[r2SCAN] intermetallic Mn2Fe3Ni5 in P4/mmm (remark: doubtful: it relaxed to a cell whose proportions differ from the given one's by over 8%): density of states within about 0.2 eV of the Fermi level = 0.652 states/eV per atom, spin polarisation near the Fermi level = -59.63 %, shear modulus (Hill average) = 70.53 GPa, Young's modulus (Hill average) = 186.3 GPa, elastic constant C11 = 251.1 GPa, elastic constant C12 = 94.89 GPa
[MS-PBEl] intermetallic LaFeSn2 in Cmcm: density of states within about 0.2 eV of the Fermi level = 0.608 states/eV per atom, spin polarisation near the Fermi level = -40.61 %, largest spin moment on one atom = 2.460 μB
[r2SCAN] intermetallic Ru3AgCu4 in Cm: density of states within about 0.2 eV of the Fermi level = 0.726 states/eV per atom
[PBEsol+SOC] intermetallic Cd6Ni in R-3: density of states within about 0.2 eV of the Fermi level = 0.327 states/eV per atom
[rev-vdW-DF2] CHf2Se MAX phase, biaxial ε_∥ = +1.6%, (0001) plane: density of states within about 0.2 eV of the Fermi level = 0.182 states/eV per atom
[SCAN] Mg5PdIn2 in I4/mmm, +1% biaxial strain in the (001) plane (remark: doubtful): density of states within about 0.2 eV of the Fermi level = 0.313 states/eV per atom
[PBEsol] Hf2GaN in P63/mmc: density of states within about 0.2 eV of the Fermi level = 0.290 states/eV per atom, shear modulus (Hill average) = 108.3 GPa, Young's modulus (Hill average) = 268.5 GPa, elastic constant C11 = 310.3 GPa, elastic constant C12 = 94.12 GPa, elastic constant C13 = 115.1 GPa
[r2SCAN-L] Hg3Pb2Se2Te3 in C2/m: density of states within about 0.2 eV of the Fermi level = 0.126 states/eV per atom
[HSE06] lanthanum nickel gold silicide (La2Ni4AuSi3) in P-4m2: density of states within about 0.2 eV of the Fermi level = 0.476 states/eV per atom
[SCAN] calcium gold gallium germanide (Ca2Au4GaGe3) in P-4m2, under 2 GPa pressure (remark: doubtful: the average over energy may be far from the value at the Fermi level itself, and can even change the other way): density of states within about 0.2 eV of the Fermi level = 0.376 states/eV per atom
[r2SCAN+SOC] intermetallic Co2Ni3 in I4/mmm: density of states within about 0.2 eV of the Fermi level = 0.772 states/eV per atom, largest spin moment on one atom = 1.913 μB, largest orbital moment on one atom, in size = 0.077 μB
[LDA] CaScSeS in R3m, on the lattice of CaYSeS: density of states within about 0.2 eV of the Fermi level = 0.490 states/eV per atom, mean Fermi velocity = 4.317 10⁵ m/s
[PBEsol+SOC] UPSe in P4/nmm, +1.6% uniaxial strain along [001]: density of states within about 0.2 eV of the Fermi level = 1.597 states/eV per atom, largest spin moment on one atom = 1.515 μB, largest orbital moment on one atom, in size = 2.029 μB [experimental value: unstrained UPSe (ZrSiS type, P4/nmm): ordered moment 1.4 μB (for U)]
[HSE06] InAl3As4 in I4/mmm: density of states within about 0.2 eV of the Fermi level = 0.369 states/eV per atom
[TM] intermetallic TiZnIn2 in P4/mmm: density of states within about 0.2 eV of the Fermi level = 0.331 states/eV per atom, mean Fermi velocity = 5.975 10⁵ m/s
[TPSS] intermetallic Mg2Sc2Pt3 in R-3m, under biaxial strain of +3% in the (0001) plane, other dimensions fixed: density of states within about 0.2 eV of the Fermi level = 0.580 states/eV per atom
[PBEsol] SrAu3Ge in P4/nmm: density of states within about 0.2 eV of the Fermi level = 0.434 states/eV per atom
[PBEsol+SOC] gold silver antimonide (Au5AgSb) in P4/mmm, biaxial ε_∥ = -4.5%, (100) plane: density of states within about 0.2 eV of the Fermi level = 0.376 states/eV per atom
[GFN1-xTB (tight binding)] NbSSe in R3m (remark: doubtful: it relaxed to a cell whose proportions differ from the given one's by over 8%): density of states within about 0.2 eV of the Fermi level = 1.501 states/eV per atom
[MS2] barium iron platinum oxide (Ba2FePtO6) in Fm-3m: density of states within about 0.2 eV of the Fermi level = 0.395 states/eV per atom, spin polarisation near the Fermi level = -62.70 %, largest spin moment on one atom = 3.931 μB
[HSE06] hafnium palladium antimonide (HfPdSb) in P-62m: density of states within about 0.2 eV of the Fermi level = 0.643 states/eV per atom
[WC] intermetallic MnFeSn2 in P4/mmm (remark: not the ground state): density of states within about 0.2 eV of the Fermi level = 1.125 states/eV per atom, mean Fermi velocity = 2.623 10⁵ m/s, spin polarisation near the Fermi level = -39.17 %, largest spin moment on one atom = 2.375 μB
[PBEsol] intermetallic MnIrCoPb in F-43m: density of states within about 0.2 eV of the Fermi level = 0.308 states/eV per atom, mean Fermi velocity = 5.813 10⁵ m/s, spin polarisation near the Fermi level = 74.93 %, shear modulus (Hill average) = 48.81 GPa, Young's modulus (Hill average) = 134.6 GPa, elastic constant C11 = 217.3 GPa
[r2SCAN] copper(II) hexafluorosilicate in R-3: density of states within about 0.2 eV of the Fermi level = 0.669 states/eV per atom, spin polarisation near the Fermi level = -100 %, largest spin moment on one atom = 0.821 μB